Simulation summary

Task: estimate the rev-vdW-DF2 result for gaseous Hf(C11H19O2)4 (C11H19O2 has SMILES CC(C)C(=O)C=C([O-])CC(C)(C)C) (of the crystal in space group C2/c, Z = 2 (primitive cell)).
Answer: harmonic frequency of the softest vibrational mode 8 cm⁻¹

Task: estimate the rev-vdW-DF2 result for the dissociation of adsorbed SiH3CH3 to adsorbed CH3 and SiH3 on Si-terminated HfSi(210) (lattice constants b < c < a) (remark: this method missed its lab check).
Answer: activation barrier relative to the adsorbed reactant 1.12 eV and transition-state energy referenced to the vapour-phase reactant -0.14 eV

Task: estimate the DFT (r2SCAN) result for C_O–V_O in monoclinic gallium oxide (at O sites with 4 Ga neighbors (average 2.01 Å) and 3 Ga neighbors (average 1.87 Å), spin moment 1 μB in the -1 charge state and 0 μB in the -2 charge state, with the -1 charge state in a metastable structure) (remark: one charge is never the lowest (negative U)).
Answer: mass-weighted lattice relaxation ΔQ between the -1 and -2 charge states 2.34 amu^½ Å and largest atom displacement on changing charge state, -1/-2 0.13 Å

Task: estimate the DFT (PBEsol) result for O interstitial at the 1/2⟨111⟩ 71° mixed dislocation in cubic Ta (tantalum) (space group Im-3m) (b = 1/2⟨111⟩, line direction ⟨111⟩, slip plane (110), defect spacing of 8.5 Å along the line).
Answer: nearest-neighbor distance of O in the bulk 2.02 Å and net charge on the oxygen atom from Löwdin population analysis, in the bulk -0.49 e

Q: What does ωB97M-V//ωB97X-D3(BJ) give for the gas-phase dissociation LaCl3(py)⁺ → LaCl2(py) + Cl⁺ (py: pyridine) (remark: not checked against measurements)?
A: The dissociation energy D_0 is 8.64 eV.

Q: What does DFT (r2SCAN) give for N_O–V_O in sapphire (alumina) (charge +3, C2 symmetry, local vibrational mode: the only one) (remark: its lab check passed, but had no case like this)?
A: The harmonic wavenumber ν̃ is 1040 cm⁻¹ and the localised-mode wavenumber in the harmonic approximation for ¹⁵N rather than ¹⁴N on the defect's N site is 1012 cm⁻¹.

Q: What does r2SCAN with semicore states give for a Zn atom (bonded to 4 O at 1.94 to 2.14 Å) in amorphous phase of In-Ga-Zn-O with 1:3:2 cation stoichiometry (no defects, quench #8) (remark: such values missed their lab check; a learned potential made the glass)?
A: The ⁶⁷Zn quadrupole coupling constant (C_Q) is 25.8 MHz.

Task: estimate the rev-vdW-DF2 result for In in place of one Al atom in the top plane of the Al-terminated NiAl(100) surface (remark: run without spin, though it may be magnetic).
Answer: Δz of In from the topmost clean-surface atoms (positive outward) 0.77 Å, In off-centering distance 0.77 Å, closest indium–nickel contact distance 2.97 Å, closest indium–aluminum contact distance 2.97 Å, Bader charge of the indium atom -0.02 e and maximum host-atom displacement 0.05 Å